Calculated properties

MgCdHg2Te4 in Cm / MGGAC / me* 0.11 m_e
NiAs-type magnesium telluride, +1.5% shear strain between [1-100] and [11-20] / r2SCAN / static dielectric constant 18.4; vs measured: unstrained MgTe (β, wurtzite, P63mc): static permittivity 6.1